Computed values

- α-cristobalite SiO2(101) with 4.9 Q³ silanols/nm², surface O atom (bonded to Si, and to Nb of the adsorbate; 0.1 Å below the adsorbate-free surface's top heavy atom) beside reacted Nb(NtBu)(NEt2)3 (turned into C16H41N4Nb (with H2 from the slab, on O)), coverage 0.61 per nm²: HSE06 ΔSCF on r2SCAN+rVV10 geometries (remark: its lab check passed, but had no case like this; other products may be lower) O 1s core-electron binding energy (CEBE) from the adsorbate-free substrate's vacuum level on a scale anchored to one measured line 536.44 eV, O 1s CLS relative to the substrate component -1.51 eV